As measured, MnAl2O4 (Fd-3m) has an ordered moment of 3.91 μB (cubic, for Mn, 4.2 K).
Task: estimate the r2SCAN meta-GGA result for manganese aluminate spinel.
Answer: largest atomic magnetic moment 3.95 μ_B, net magnetization 0.00 T and ferromagnetic stabilization energy relative to the lowest competing magnetic order -40 meV per magnetic atom

Task: estimate the r2SCAN meta-GGA result for PdAu₇ (Fm3̄m).
Answer: formation energy -0.05 eV atom⁻¹

Q: What does r2SCAN meta-GGA give for Ti2SnSi3 (Pmmn)?
A: The modulus of rigidity is 76 GPa and the modulus of elasticity is 186 GPa.

Task: estimate the r2SCAN+rVV10 result for a (011)-oriented Y₂Ga surface (Pnma).
Answer: work function 3.21 eV

Task: estimate the Boltzmann equation in r2SCAN+U, with Li's mass set to 2 result for Li₄CrSbO₆ (C2) (temperature: 300, mass of: Li, mass: 2.0).
Answer: r2SCAN+U BTE mode-averaged phonon linewidth normalized by frequency at room temperature with mass substitution on one element 4.81 %, off-diagonal fraction of the phonon thermal conductivity at room temperature in an r2SCAN+U BTE calculation with the mass of one atomic species changed 7.82 %, ratio of four-phonon to total scattering for heat-transporting modes at room temperature in an r2SCAN+U BTE calculation with the mass of one atomic species altered 16.7 % and Λ50 at room temperature (phonon BTE, r2SCAN+U, mass of one element changed) 39.5 nm

Q: What does r2SCAN meta-GGA give for Ca₃Sn₂O₇ (Cmc2₁)?
A: The r2SCAN-BTE phonon thermal conductivity at room temperature, maximised over all directions is 5.31 W/(m·K).

Task: estimate the r2SCAN+rVV10 result for a (211)-oriented CuAu-type LiBi surface.
Answer: surface energy σ 0.55 J m-2

Q: What does a thermal average over PBEsol's bands (fitted to HSE06's, with spin-orbit coupling) give for Ag2HgSiSeS3 (Cm)?
A: The n-type conductivity effective mass from HSE06 bands is 0.204 mₑ.

Q: What does r2SCAN meta-GGA give for a (010)-oriented barium superoxide surface (C2/c)?
A: The surface energy σ is 0.27 J m-2.

Task: estimate the r2SCAN+D4 result for CuHg₂BS₄ (I4̄2m).
Answer: formation energy -0.28 eV atom⁻¹

Task: estimate the r2SCAN+rVV10 result for RaY2O2 (I4/mmm).
Answer: cell volume per atom 29.3 A^3/atom

Task: estimate the r2SCAN, with independent particles result for Fe₂BiO (I4₁/amd).
Answer: thin-film extinction coefficient (k) at λ = 365 nm 2.82 and n (film, λ = 365 nm) 1.38